DFT results

According to ωB97M-V/SMD//B3LYP-D4, the first transition state in the aqueous oxidation of the Si-Si bond of SiF-Si across the dimer of a nine-atom cage cut from Si(100) and capped with H (a cluster model of silicon) by peracetic acid (3 further explicit waters, etchant at 1 mol/L, multistep oxidation; at this point: Si-O forms and H transfer) has a Si-Si Wiberg bond order (bond to the leaving group) of 0.90, an intrinsic atomic orbital charge on the central Si of 0.69 e, an intrinsic atomic orbital charge on the leaving Si of -0.01 e and a Si-O Wiberg bond order (forming bond) of 0.27.
At the r2SCAN + a Boltzmann size-effect model level, Ru2Si [Pnma] ((010) surface orientation, in-plane transport direction orthogonal to [100], no grain boundaries, purely diffuse surface scattering) (remark: not checked against measurements; its bulk resistivity comes from a calculation that missed its lab check) shows a square-wire resistivity at 295 K (5 nm wide) of 76.1 μΩ cm, a square-wire resistivity at 295 K (10 nm wide) of 60.7 μΩ cm and a square-wire resistivity at 295 K (20 nm wide) of 53.2 μΩ cm.
According to ωB97M-V//ωB97X-D3(BJ), gaseous Rh(OH)2 (name: dihydroxorhodium) (remark: a ground state's spin is unsure) has a change in the cation's energy on relaxing from the neutral's geometry of -0.33 eV.
At the r²SCAN level, an O atom (bonded to 1 In, 1 Ga and 1 Zn; 2.42 Å from the defect) at interstitial H (charge -1; as a hydroxyl; nearest metals Zn at 2.6 Å, Zn at 2.7 Å, In at 2.7 Å, In at 2.9 Å and Zn at 3.4 Å) in non-crystalline InGaZnO4 (remark: such values missed their lab check; a learned potential made the glass; it may ionize in a larger cell; metals trap two of the electrons, and in HSE06 such forms are almost never as stable as charge +1; the sign means little, as η is near 1) shows a quadrupole coupling C_Q of ¹⁷O of 3.96 MHz and a field-gradient asymmetry η of 0.92.
According to rev-vdW-DF2//r2SCAN+rVV10, the reaction O-H* + Ru(EtCp)2 → O-Ru(EtCp)* + EtCpH (Ru(EtCp)2 = bis(ethylcyclopentadienyl)ruthenium) at a full inhibitor layer of acetic acid (bound by AcOH + OH* → C2H3O2* + H2O; 5.4 per nm²), less one molecule per cell, on amorphous Al2O3 with 7.2 OH per nm² (1.11 nm² cell) (remark: not checked against measurements; one patch of a glass that a learned potential made; the reference layer relaxed to a lower form; the slab has a lower form) has a reaction energy (from the separated reactants to the adsorbed products) of 1.29 eV and a reaction energy (from the separated reactants to the separated products) of 1.98 eV.
According to r2SCAN+rVV10, single Mo adatom on a defect-free, free-standing h-BN monolayer (TS for passing through the sheet) has a deformation energy of the sheet of 11.97 eV.
At the GGA-PBEsol level, wurtzite GaN doped with 8.33% B on the cation sites (ε = +1% (biaxial), (0001) film, Ga44B4N48 SQS supercell, collective wurtzite-to-wurtzite inversion via the layered-hexagonal geometry) (remark: the same calculation in r2SCAN+rVV10 missed its lab check; real films switch at far lower fields) shows an intrinsic coercive field from the path's steepest slope (forward) of 36.7 MV/cm and an intrinsic coercive field from the path's steepest slope (backward) of 37.2 MV/cm.
At the LC-ωPBE-D3(BJ)/SMD//B3LYP-D4 level, the breaking of the Ge-O bond in a cluster model of GeO2, GeCl(OH)2-OGeH3, by HF with H3O⁺ participation in the aqueous phase (with 3 extra water molecules treated explicitly, 1 mol L⁻¹ preassembled etchant, via an associative pathway) (remark: this method missed its lab check; the change with temperature is unreliable) shows a log10 of the Eyring rate per bond in s⁻¹ (80 °C, 1 mol/L of preassociated etchant) of 4.6.
At the RPBE + transition-state theory with r2SCAN vibrations level, an aluminum adatom on the (331) face of fcc aluminum (non-reconstructed surface) (remark: the same calculation in r2SCAN missed its lab check) shows a log10 of the defect's own diffusion coefficient in cm²/s at 300 °C (across [-110]) of -7.4, a log10 of the surface mass-transport diffusivity δD in cm³/s at 100 °C (across [-110]) of -21.1, a log10 of the surface mass-transport diffusivity δD in cm³/s at 300 °C (across [-110]) of -17.0 and a log10 of the surface mass-transport diffusivity δD in cm³/s at 400 °C (across [-110]) of -15.9.
At the rev-vdW-DF2//r2SCAN+rVV10 level, HfCl4 adsorbed on a full inhibitor layer of aniline (bound by aniline + OH* → C6H6N* + H2O; 2.3 per nm²), less one molecule per cell, on hydroxylated monoclinic ZrO2(-111), with 4.5 bridging OH per nm² (1.33 nm² cell) (remark: not checked against measurements; includes a rearrangement of the surface) shows a molecular adsorption energy (negative if bound) of -2.44 eV.
At the rev-vdW-DF2//r2SCAN+rVV10 level, the reaction OH(surface) + HCl(g) → Cl(surface) + H2O(g) on hydroxylated bixbyite In2O3(111), with 3.4 bridging OH per nm², after replacing 1.1 OH per nm² by Cl (1.78 nm² cell) (remark: not checked against measurements) shows a mean reaction energy (from zero up to this coverage) of -0.94 eV and a mean reaction energy (from 0.6 per nm² up to this coverage) of -0.93 eV.
At the LAK on r2SCAN geometries level, GaAs:Si (F-43m, N_Si = 6.9×10²⁰ cm⁻³, 3.12% of Ga sites) (non-SOC calculation, ordered array of neutral impurities, host at its undoped r2SCAN lattice constants) (remark: not checked against measurements) shows a calculated band gap of the undoped host of 1.414 eV.